Q: What does BLYP give for rock-salt AgF in Fm-3m, #225 (remark: doubtful)?
A: The mean density of states in a window of roughly ±0.2 eV centred on EF is 0.086 states/eV per atom.

Q: What does PBE+D3 give for chalcopyrite LiGaTe2 in I-42d?
A: The incompressibility is 35 GPa.

Q: What does PET-MAD-S 1.6 (machine-learned potential) give for MgAgZn2 in Fm-3m, #225 (at 8 GPa) (remark: without LO-TO splitting)?
A: The highest phonon wavenumber at q = 0 (without LO–TO splitting) is 291 cm^-1.

Q: What does mBJ give for AuAlCr4S8 in F-43m, #216 (spins alternating (001) planes)?
A: The maximum site-projected spin moment is 2.718 μB.

Task: estimate the PET-MAD-S 1.6 (machine-learned potential) result for CuAsN2 in I-42d, #122.
Answer: incompressibility 164 GPa

Task: estimate the LDA result for Pt2IrNiSi4 in Pm, #6 (-1.5% uniaxial strain along [001]).
Answer: calculated Eg 0.00 eV

Task: estimate the HSE06@PBE result for LaY3O6 in Cm, #8 (+1.6% uniaxial strain along [001]).
Answer: calculated min. direct gap 6.040 eV

Task: estimate the MACE-MPA-0 (machine-learned potential) result for ordered Ga0.25Al0.75N in P-43m, #215 (-1% biaxial strain in the (001) plane).
Answer: E_strained − E_unstrained 1.887 meV/atom and average in-plane stress (tensile positive) -2.813 GPa